clean (100) surface of copper in comparison with amorphous SiO2 bearing 4.1 OH per square nanometer, initial uptake of tetrakis(ethylmethylamido)hafnium with no inhibitor, under 10 Pa of precursor by transition-state theory on rev-vdW-DF2//r²SCAN+rVV10 (no better than guessing on published processes) (remark: this method missed its lab check on sticking probabilities; first steps on ideal surfaces, not a film's selectivity; one patch of a glass that a learned potential made; the limits are for a further step that takes 1 s or no time; the slab has a lower form; this approach missed its lab check on selectivity; uptake on SiO2 may be too high) → lower limit of log10 of the uptake rate on Cu(100) over that on SiO2 (250 °C) -4.8, lower limit of log10 of the uptake rate on Cu(100) over that on SiO2 (350 °C) -5.7, upper limit of log10 of the uptake rate on Cu(100) over that on SiO2 (250 °C) -1.0, upper limit of log10 of the uptake rate on Cu(100) over that on SiO2 (350 °C) -2.4